{"formula": "InGaZnO4 with an amorphous structure", "case": "O atom (of a hydroxyl; neighbours Zn at 1.99 Å (which has 4 O), Zn at 2.00 Å (4 O), In at 2.32 Å (4 O); H at 0.972 Å; 0.97 Å from the defect) at interstitial H (charge -1; as a hydroxyl; nearest metals Zn at 2.3 Å, Zn at 2.5 Å, Zn at 2.6 Å, In at 2.7 Å and Ga at 3.3 Å)", "xc": "HSE06 on r2SCAN geometries", "remark": "such values missed their lab check; a learned potential made the glass; it may ionize in a larger cell; metals trap two of the electrons, and in HSE06 such forms are almost never as stable as charge +1", "¹⁷O quadrupolar coupling constant C_Q [MHz]": -6.32, "quadrupole asymmetry parameter η": 0.57}